Computed values

| Compound | System | Method | Remark | Mean length of the stretching bonds [Å] |
|---|---|---|---|---|
| SiO2 (amorphous, surface OH: 4.1 nm⁻²) | band of the Si-O stretch of O bonded to Hf and Si (mixed with the Si-O stretch of OH bonded to Si; antisymmetric Hf-O stretch of O bonded to Hf and Si; the lower in wavenumber of 2 such; one mode per cell) at the reacting site after the step O-H* + O-HfCl3* → (O)2HfCl2* + HCl (earlier: HfCl4 binds at O-H and loses Cl as HCl), 1.5 nm² cell | PBEsol | one small patch, and a learned potential made the glass; the product may have lower forms | 1.625 |
| β-Si3N4(0001) functionalized with NH2 at 6.0/nm² and NH at 6.0/nm² | band of the Si-N stretch of NH2 bonded to Si (mixed with the motion of the slab's own bonds; 2 modes per cell) at the reacting site after the step N-H* + RuCp2 → N-Ru(C5H5)* + CpH, 1.5 nm² cell | PBEsol | the product may have lower forms | 1.717 |